crystal; symmetry; method; remark; result
InOBr/SnS2 vdW heterojunction; -; r2SCAN+rVV10; -; "interface binding energy 10.3 meV Å⁻²; interlayer separation 3.46 Å; interface dipole -0.0181 eV"
Pm-3m SrHg(110) on I4/mmm Ba2ZnN2(001); -; r2SCAN+rVV10; -; "d_min (film–substrate) 2.47 Å; interface dipole 1.98 eV"
ScFe6Ga6; Immm; r²SCAN; -; "shear modulus G 73 GPa; Young's modulus 185 GPa"
monolayer GaS on Ca2N; -; r2SCAN+rVV10; -; "W_ad (unrelaxed) 1.31 J/m²; interface distance d 2.30 Å; contact work function 3.61 eV; E_vac(with sheet) − E_vac(without sheet) 0.347 eV"
In0.4375Ga0.5625As/InAs0.5P0.5 heterojunction (substrate: InP(001)); -; HSE06 with spin–orbit coupling; -; "ΔE_c (InAs0.5P0.5 relative to In0.4375Ga0.5625As) 0.0654 eV; ΔE_v (In0.4375Ga0.5625As relative to InAs0.5P0.5) 0.142 eV; calculated band gap E_g of In0.4375Ga0.5625As 0.627 eV; calculated band gap E_g of InAs0.5P0.5 0.834 eV"
MgPt/a-SiO2; -; r2SCAN with HSE06 band edges; "a learned potential made the glass; doubtful"; barrier height Φ_Bp 5.82 eV
TiN(100) (Fm-3m) contact to SiC2N4(100) (Pn-3m); -; r2SCAN+rVV10 with HSE06 band edges; this method failed a lab check: a barrier's change between two metals on one substrate; "barrier height Φ_Bn 2.48 eV; barrier height Φ_Bp 3.09 eV"
As(0001) (R-3m) on a SrZnO2(001) (Pnma) substrate; -; r2SCAN+rVV10; -; "d_min (film–substrate) 2.77 Å; interface dipole 0.270 eV"
In(001) (I4/mmm) contact to NiSi3P4(100) (I-42m); -; r2SCAN+rVV10 with HSE06 band edges; this method failed a lab check: a barrier's change between two metals on one substrate; "barrier height Φ_Bn 0.551 eV; barrier height Φ_Bp 0.362 eV"
Nb3Pt(110) (Pm-3n) contact to LiTa3O8(110) (C2/c); -; r2SCAN+rVV10 with HSE06 band edges; this method failed a lab check: a barrier's change between two metals on one substrate; "barrier height Φ_Bn 0.236 eV; barrier height Φ_Bp 4.67 eV"
BaO-ended BaSnO3(001)–Cu(111) interface; -; r2SCAN+rVV10; this method failed a lab check: a work of adhesion's change between two substrates; "interfacial cleavage energy 0.630 J/m²; metal–substrate work of adhesion W_a (not exceeding 2σ_metal) 0.631 J/m²; θ_c 131 °"
β-gallia-structured Al2O3(100)–Al(111) interface; -; r2SCAN+rVV10; -; interface spacing 2.84 Å